ωB97X-D3(BJ) predicts that gaseous WH6⁺ (doublet, rearranged, cation of: tungsten hexahydride) has a W Hirshfeld charge of 0.76 e, a Hirshfeld q_min(H) of -0.03 e, a maximum Hirshfeld partial charge among the H atoms of 0.09 e, a Hirshfeld spin density on W of 0.94, a min. Hirshfeld spin on one H atom of 0.00 and a maximum Hirshfeld N_α − N_β on one H atom of 0.02.
r2SCAN-D4//ωB97X-D3(BJ) gives the gas-phase dissociation Mo(CO)(PF3) → Mo(PF3) + CO (remark: not checked against measurements; a ground state's spin is unsure) a dissociation energy at 0 K of 2.10 eV.
HSE06-D3(BJ)//r2SCAN+rVV10 predicts that the reaction C2H5* → H* + C2H4(g) (β-hydride elimination; the group's β H atom goes to a surface As atom that is bonded to its site) at two bonded surface atoms (Al-C2H5 and bare As) on otherwise clean AlAs(110) surface (cell cross-section 1.36 nm² parallel to the surface) (remark: not checked against measurements) has an activation energy of 1.42 eV, a barrier for the back reaction of the adsorbed products of 0.43 eV and an energetic span of the reaction path, desorption included (largest rise from any state to a later one) of 1.87 eV.
ωB97M-V/SMD//B3LYP-D4 gives the breaking of the Sn-O bond in a cluster model of SnO₂, Sn(OH)₃-OSn(OH)₃, on reaction with F⁻ in the aqueous phase (3 added explicit waters, c(etchant) = 1 mol/L, via initial addition of the new group to the metal) (remark: this method missed its lab check; the change with temperature is unreliable; another path, with a much lower barrier, may be taken instead; the metal has fewer neighbors than in many solids, so may react far more easily than its film; the metal may hold too few waters; ωB97M-V's barriers on metals are below measured ones; forms with a further bridge, which can be much lower, were left out) a ΔG‡ at 80 °C (maximum rise in G from the reactants or any prior minimum) of 36.0 kJ mol⁻¹ and a log10 of the per-bond transition state theory rate in s⁻¹ at 80 °C in 1 M etchant of 7.5.